Calculated properties

- gaseous S2, name: disulfur: binary-encounter-Bethe (BEB) theory on G0W0 levels//ωB97X-D3(BJ) (remark: this method missed its lab check) peak total electron-impact ionization cross section 7.40 Å²
- SiO<sub>2</sub>/Si(111) stack, O atom (bonded to 2 Si at 1.63 to 1.64 Å with an angle of 150°; 0.0 Å from the defect's centre; 4.2 Å into the amorphous SiO2 from the interface) at an O dangling bond (backed by one Si) (charge 0; spin moment 1 μB; 4.2 Å into the amorphous SiO2 from the interface) in a stack: PBEsol ΔSCF on HSE06 geometries (remark: atoms' shifts narrowly missed their lab check; one small model of the interface; the mean of any spin-split line; atoms move off their sites; the defect has rebonded away from its first site) core-level O 1s binding-energy shift (relative to the same atom without the defect) -0.50 eV
- amorphous HfO<sub>2</sub> film on amorphous Al<sub>2</sub>O<sub>3</sub>, O atom (bonded to 2 Al at 1.73 to 2.11 Å and 1 Hf at 2.00 Å; 3.4 Å from the defect's centre; 0.5 Å into the amorphous Al2O3 from the interface) at interstitial H (charge +1; 1.9 Å into the amorphous Al2O3 from the interface) in a stack: r2SCAN ΔSCF on HSE06 geometries (remark: atoms' shifts narrowly missed their lab check; one small model of the interface) core-level O 1s binding-energy shift (relative to the mean line inside the amorphous Al2O3 without the defect) 0.26 eV
- Pt(111) (clean surface), C atom (in CH3; bonded to 3 H, and to Pt of the surface) of the adsorbed product of the step InMe3 → InMe2* + Me*, coverage 0.94 per nm²: r2SCAN ΔSCF on r2SCAN+rVV10 geometries (remark: not checked against measurements; the program warned about the relaxation's electronic state; the product may have lower forms) core-level C 1s binding-energy shift (relative to C bonded to 3 H and In in gaseous InMe3, after adding the adsorbate-free surface's work function) -0.55 eV, initial-state part of the C 1s shift (relative to C bonded to 3 H and In in gaseous InMe3, after adding the adsorbate-free surface's work function) 2.02 eV, final-state (screening) part of the C 1s shift (relative to C bonded to 3 H and In in gaseous InMe3, after adding the adsorbate-free surface's work function) -2.57 eV